crystal  space group  method  result
Pd3Au7  C2/m  DFT (r2SCAN)  average Bader volume of Pd 15.3 Å^3; average Bader volume of Au 17.3 Å^3
Sn6GeF16  C2/c  r²SCAN+rVV10  average Bader volume of Sn 22.0 Å^3; average Bader volume of Ge 5.4 Å^3; average Bader volume of F 14.1 Å^3
Zr9S2  I41/amd  DFT (r2SCAN)  average Bader volume of Zr 21.1 Å^3; average Bader volume of S 20.6 Å^3
Lu3Y5O12  P1, No. 1  DFT (r2SCAN)  average Bader volume of Lu 12.5 Å^3; average Bader volume of Y 12.8 Å^3; average Bader volume of O 15.8 Å^3
Ta2Co2Zn  P4/mbm  DFT (r2SCAN)  average Bader volume of Ta 14.2 Å^3; average Bader volume of Co 14.1 Å^3; average Bader volume of Zn 14.5 Å^3
RhBr2Cl  Fddd, No. 70  r²SCAN+rVV10  average Bader volume of Rh 14.0 Å^3; average Bader volume of Br 29.1 Å^3; average Bader volume of Cl 26.0 Å^3
Na3Ca3InP4  P63mc, No. 186  DFT (r2SCAN)  average Bader volume of Na 10.8 Å^3; average Bader volume of Ca 15.1 Å^3; average Bader volume of In 19.2 Å^3; average Bader volume of P 42.9 Å^3
Ca2PdSi3  P6/mmm, No. 191  DFT (r2SCAN)  average Bader volume of Ca 13.7 Å^3; average Bader volume of Pd 26.2 Å^3; average Bader volume of Si 23.3 Å^3
ScZr2Ga6  P6/mmm, No. 191  DFT (r2SCAN)  average Bader volume of Sc 12.2 Å^3; average Bader volume of Zr 16.0 Å^3; average Bader volume of Ga 19.4 Å^3
β-TiCl3  P63/mcm  r²SCAN+U+rVV10  average Bader volume of Ti 9.1 Å^3; average Bader volume of Cl 29.5 Å^3
CoRh2  P-3m1, No. 164  DFT (r2SCAN)  average Bader volume of Co 10.7 Å^3; average Bader volume of Rh 14.2 Å^3
RaMg2As2  P-3m1  r²SCAN+rVV10  average Bader volume of Ra 32.1 Å^3; average Bader volume of Mg 7.3 Å^3; average Bader volume of As 46.2 Å^3
La4YTe5  I4/m, No. 87  r²SCAN+rVV10  average Bader volume of La 24.7 Å^3; average Bader volume of Y 17.9 Å^3; average Bader volume of Te 42.1 Å^3
Hf2MoGa5  I4/mmm, No. 139  DFT (r2SCAN)  average Bader volume of Hf 14.3 Å^3; average Bader volume of Mo 18.5 Å^3; average Bader volume of Ga 17.1 Å^3
La4Bi3As  Cmmm, No. 65  r²SCAN+rVV10  average Bader volume of La 24.7 Å^3; average Bader volume of Bi 46.2 Å^3; average Bader volume of As 39.4 Å^3
Cs5GeAs3  Pnma, No. 62  r²SCAN+rVV10  average Bader volume of Cs 38.2 Å^3; average Bader volume of Ge 22.8 Å^3; average Bader volume of As 44.0 Å^3
HfOSCl6  P21/c, No. 14  r²SCAN+rVV10  average Bader volume of Hf 11.4 Å^3; average Bader volume of O 15.5 Å^3; average Bader volume of S 13.3 Å^3; average Bader volume of Cl 30.7 Å^3
BaCuAuSn2  I-4m2, No. 119  DFT (r2SCAN)  average Bader volume of Ba 27.3 Å^3; average Bader volume of Cu 18.7 Å^3; average Bader volume of Au 27.1 Å^3; average Bader volume of Sn 27.1 Å^3
Ba3SrMg8  R3m, No. 160  DFT (r2SCAN)  average Bader volume of Ba 34.0 Å^3; average Bader volume of Sr 25.2 Å^3; average Bader volume of Mg 34.4 Å^3
Mg5Rh4Ga2  P-1, No. 2  DFT (r2SCAN)  average Bader volume of Mg 6.7 Å^3; average Bader volume of Rh 29.1 Å^3; average Bader volume of Ga 13.6 Å^3
SrPt(PO4)2  C2/m, No. 12  DFT (r2SCAN)  average Bader volume of Sr 17.6 Å^3; average Bader volume of Pt 12.0 Å^3; average Bader volume of P 2.9 Å^3; average Bader volume of O 14.5 Å^3
K2TlYCl6  P21/c, No. 14  r²SCAN+rVV10  average Bader volume of K 21.7 Å^3; average Bader volume of Tl 32.0 Å^3; average Bader volume of Y 13.8 Å^3; average Bader volume of Cl 35.4 Å^3
Ti6CSb2  I4/mmm, No. 139  DFT (r2SCAN)  average Bader volume of Ti 12.4 Å^3; average Bader volume of C 13.6 Å^3; average Bader volume of Sb 28.9 Å^3
ScGa2Al6  C2/m, No. 12  DFT (r2SCAN)  average Bader volume of Sc 11.5 Å^3; average Bader volume of Ga 21.0 Å^3; average Bader volume of Al 16.3 Å^3